{"formula": "orthorhombic GdScO3", "case": "O 1s level, reference: IrO2, in space group 136", "xc": "r²SCAN", "EB referred to the valence-band maximum (VBM) [eV]": 527.42, "core-electron binding energy shift (ΔCEBE) [eV]": -2.58, "initial-state contribution to the core-level shift [eV]": -4.02, "relaxation contribution to the binding energy shift [eV]": 1.44}
{"formula": "AgAlTe2", "sg": "I-42d, No. 122", "case": "Ag 3d5/2 level", "xc": "HSE06", "EB referred to the valence-band maximum (VBM) [eV]": 365.55}
{"formula": "monoclinic Ga2S3", "sg": "Cc", "case": "Ga 2p3/2 core level", "xc": "HSE06", "EB referred to the valence-band maximum (VBM) [eV]": 1113.85}
{"formula": "Ba4ZrTi3O12", "sg": "I4mm, No. 107", "case": "O 1s level", "xc": "HSE06", "EB referred to the valence-band maximum (VBM) [eV]": 526.30}
{"formula": "KAs4O6Br", "sg": "P6/mmm, No. 191", "case": "Br 3d level, reference: BiOBr, in space group 129", "xc": "r²SCAN", "EB referred to the valence-band maximum (VBM) [eV]": 66.57, "core-electron binding energy shift (ΔCEBE) [eV]": 0.27, "initial-state contribution to the core-level shift [eV]": 0.01, "relaxation contribution to the binding energy shift [eV]": 0.26}
{"formula": "Ba4MnRuO8", "sg": "Cmmm, No. 65", "case": "O 1s level", "xc": "HSE06", "EB referred to the valence-band maximum (VBM) [eV]": 527.15}
{"formula": "luzonite-type In0.25Ga0.75As", "case": "Ga 2p level, reference: gallium, in space group 64", "xc": "r²SCAN", "EB referred to the valence-band maximum (VBM) [eV]": 1116.69, "core-electron binding energy shift (ΔCEBE) [eV]": 0.29, "initial-state contribution to the core-level shift [eV]": -0.27, "relaxation contribution to the binding energy shift [eV]": 0.56}
{"formula": "Ba2V2O7", "sg": "P-1", "case": "V 2p3/2 core level", "xc": "HSE06", "EB referred to the valence-band maximum (VBM) [eV]": 513.83}
{"formula": "BiScUO6", "sg": "P-31c", "case": "U 4f7/2 core level", "xc": "HSE06", "EB referred to the valence-band maximum (VBM) [eV]": 377.06}
{"formula": "apatite-type Sr5(PO4)3F", "case": "F 1s level", "xc": "HSE06", "EB referred to the valence-band maximum (VBM) [eV]": 680.57}
{"formula": "Li8N2Se", "sg": "I41md, No. 109", "case": "Se 3d5/2 level", "xc": "HSE06", "EB referred to the valence-band maximum (VBM) [eV]": 52.77}
{"formula": "sulvanite-type Cu3VSe4", "case": "Se 3d level, reference: 2H-NbSe2, in space group 194", "xc": "r²SCAN", "EB referred to the valence-band maximum (VBM) [eV]": 54.02, "core-electron binding energy shift (ΔCEBE) [eV]": 0.92, "initial-state contribution to the core-level shift [eV]": 0.44, "relaxation contribution to the binding energy shift [eV]": 0.49}
{"formula": "MgIn2GeN4", "sg": "I-42m, No. 121", "case": "In 3d level, reference: indium, in space group 139", "xc": "r²SCAN", "EB referred to the valence-band maximum (VBM) [eV]": 442.88, "core-electron binding energy shift (ΔCEBE) [eV]": -1.02, "initial-state contribution to the core-level shift [eV]": -2.17, "relaxation contribution to the binding energy shift [eV]": 1.15}
{"formula": "ordered W0.75Mo0.25Se2", "sg": "P-6m2, No. 187", "case": "Se 3d level, reference: 2H-NbSe2, in space group 194", "xc": "r²SCAN", "EB referred to the valence-band maximum (VBM) [eV]": 54.15, "core-electron binding energy shift (ΔCEBE) [eV]": 1.05, "initial-state contribution to the core-level shift [eV]": 0.64, "relaxation contribution to the binding energy shift [eV]": 0.41}
{"formula": "KPO2NH", "sg": "R-3", "case": "P 2p core level, reference: CoP, in space group 62", "xc": "r²SCAN", "EB referred to the valence-band maximum (VBM) [eV]": 130.72, "core-electron binding energy shift (ΔCEBE) [eV]": 1.22, "initial-state contribution to the core-level shift [eV]": -1.59, "relaxation contribution to the binding energy shift [eV]": 2.81}
{"formula": "BiScO3", "sg": "C2/c, No. 15", "case": "Sc 2p level, reference: scandium, in space group 194", "xc": "r²SCAN", "EB referred to the valence-band maximum (VBM) [eV]": 398.56, "core-electron binding energy shift (ΔCEBE) [eV]": 0.26, "initial-state contribution to the core-level shift [eV]": -2.19, "relaxation contribution to the binding energy shift [eV]": 2.46}
{"formula": "LaY3O6", "sg": "Ia-3, No. 206", "case": "Y 3d level, reference: yttrium, in space group 194", "xc": "r²SCAN", "EB referred to the valence-band maximum (VBM) [eV]": 154.77, "core-electron binding energy shift (ΔCEBE) [eV]": -1.03, "initial-state contribution to the core-level shift [eV]": -3.42, "relaxation contribution to the binding energy shift [eV]": 2.39}
{"formula": "ZnInAsTe", "sg": "R3m, No. 160", "case": "Zn 2p level, reference: zinc, in space group 194", "xc": "r²SCAN", "EB referred to the valence-band maximum (VBM) [eV]": 1021.54, "core-electron binding energy shift (ΔCEBE) [eV]": -0.26, "initial-state contribution to the core-level shift [eV]": -1.04, "relaxation contribution to the binding energy shift [eV]": 0.79}
{"formula": "CuRhF6", "sg": "R-3", "case": "Rh 3d5/2 core level", "xc": "HSE06", "EB referred to the valence-band maximum (VBM) [eV]": 306.55}
{"formula": "Bi12GeO20", "sg": "I23", "case": "O 1s core level, reference: IrO2, in space group 136", "xc": "r²SCAN", "EB referred to the valence-band maximum (VBM) [eV]": 528.05, "core-electron binding energy shift (ΔCEBE) [eV]": -1.95, "initial-state contribution to the core-level shift [eV]": -2.84, "relaxation contribution to the binding energy shift [eV]": 0.88}
{"formula": "Sr2Nb2O7", "sg": "Cmcm", "case": "Nb 3d core level, reference: niobium, in space group 229", "xc": "r²SCAN", "EB referred to the valence-band maximum (VBM) [eV]": 204.85, "core-electron binding energy shift (ΔCEBE) [eV]": 2.55, "initial-state contribution to the core-level shift [eV]": 0.69, "relaxation contribution to the binding energy shift [eV]": 1.86}
{"formula": "Bi2Fe4O9", "sg": "Pbam, No. 55", "case": "Bi 4f7/2 level", "xc": "HSE06", "EB referred to the valence-band maximum (VBM) [eV]": 155.32}
{"formula": "ilmenite-type NiTiO3", "case": "O 1s level, reference: IrO2, in space group 136", "xc": "r²SCAN", "EB referred to the valence-band maximum (VBM) [eV]": 528.61, "core-electron binding energy shift (ΔCEBE) [eV]": -1.39, "initial-state contribution to the core-level shift [eV]": -2.48, "relaxation contribution to the binding energy shift [eV]": 1.09}
{"formula": "Zr3GeO8", "sg": "I-42m, No. 121", "case": "O 1s level, reference: IrO2, in space group 136", "xc": "r²SCAN", "EB referred to the valence-band maximum (VBM) [eV]": 528.07, "core-electron binding energy shift (ΔCEBE) [eV]": -1.93, "initial-state contribution to the core-level shift [eV]": -3.50, "relaxation contribution to the binding energy shift [eV]": 1.57}